Simulation summary

Crystal	Case	Method	Remark	log10 of the rate constant from the adsorbed state in s⁻¹ at 400 °C
clean (0001) facet of Ru	reaction MoCl5 → MoCl4* + Cl* at a full inhibitor layer of butanal (bound by butanal → C4H7O* + ½ H2; 3.8 per nm²), in-plane cell area 1.57 nm², pressure of the gas 10 Pa	transition-state theory on optB88-vdW//r2SCAN+rVV10	not checked against measurements; a higher saddle may lie on the way; from a constrained structure, not a true saddle; the adsorbed precursor is ionized, so this holds only at about one per cell; the inhibitors move aside, over an unknown barrier; the top may be a constrained point on the way into the layer; with estimated vibrations	10.9